{"compound": "Cu2CdO4", "space_group": "I41/a", "system": "at 600 K", "method": "r²SCAN", "median mean free path of heat-carrying phonons [nm]": 21, "v_median of heat-carrying phonons [km s⁻¹]": 2.9, "median lifetime of heat-carrying phonons [ps]": 6.6}
{"compound": "rhombohedral F6 K4 Pb1", "space_group": "R-3c", "system": "F 1s XPS peak", "method": "HSE", "electron binding energy with the valence band edge E_v taken as zero [eV]": 680.63}